First-principles data

Within r²SCAN+rVV10, orthorhombic CsYHgSe<sub>3</sub> (space group No. 63) is found to have a formation energy from the elements of -1.5 eV per atom.

Within r²SCANh, Mg4Zn12Se15S (space group Cm) is found to have a formation energy from the elements of -1.1 eV per atom.

Within HSE, Ca5Si2N6 (space group C2/c) is found to have a formation energy from the elements of -1.2 eV per atom.

Within r²SCAN+rVV10, orthorhombic HgBiAs (space group No. 39) is found to have a formation energy from the elements of 0.0 eV per atom.

monoclinic As<sub>3</sub>Se<sub>2</sub> (space group No. 12) was studied in rev-vdW-DF2, where its formation energy from the elements equals 0.0 eV per atom.

Bi7TiSb24Se48 (space group Cm) was studied in r²SCAN+rVV10, where its formation energy from the elements equals -0.3 eV per atom.

Within r²SCAN, cubic NiGe<sub>53</sub> (space group No. 216) is found to have a formation energy from the elements of 0.0 eV per atom.

Within r²SCAN, W3B (space group Cmcm) is found to have a formation energy from the elements of -0.1 eV per atom.

monoclinic SbAs<sub>3</sub>Te<sub>6</sub> (space group No. 11) was studied in r²SCAN+rVV10, where its formation energy from the elements equals 0.0 eV per atom.

Within r²SCAN, monoclinic Tb<sub>2</sub>MgIr<sub>2</sub> (space group No. 15) is found to have a formation energy from the elements of -0.8 eV per atom.

trigonal Sc<sub>3</sub>Sb<sub>2</sub>Te (space group No. 164) was studied in r²SCAN, where its formation energy from the elements equals -1.2 eV per atom.

Within HSE06+D3, tetragonal Hg<sub>3</sub>BeSe<sub>4</sub> (space group No. 121) is found to have a formation energy from the elements of -0.4 eV per atom.

Within r²SCAN, rhombohedral Sc<sub>2</sub>Zr<sub>3</sub>N<sub>4</sub> (space group No. 166) (no spin) is found to have a formation energy from the elements of -1.8 eV per atom.

stannite Cu<sub>2</sub>HgGeS<sub>4</sub> was studied in r²SCAN+rVV10, where its formation energy from the elements equals -0.4 eV per atom.

rhombohedral SrAg<sub>3</sub>As<sub>2</sub> (space group No. 166) was studied in r²SCAN, where its formation energy from the elements equals -0.4 eV per atom.

orthorhombic BiTa<sub>3</sub>O<sub>9</sub> (space group No. 62) was studied in r²SCAN, where its formation energy from the elements equals -2.8 eV per atom.